A surface Hf atom (bonded to 2 F and 3 O, and to 2 F of the adsorbate; 0.8 Å below the adsorbate-free surface's top heavy atom) beside reacted F2 (split into 2 × F (on Hf)) on fluorinated m-HfO2(001) with 7.6 bridging F/nm² (areal coverage of 0.95 per square nanometer) was studied in HSE06 ΔSCF on r2SCAN+rVV10 geometries (remark: its lab check passed, but had no case like this; one of several forms of this termination; the surface is metastable, as it has a lower form; other products may be lower; less sure for a transition metal in a compound), where its core-level Hf 4f7/2 binding-energy shift (relative to the substrate's own line) equals 0.82 eV.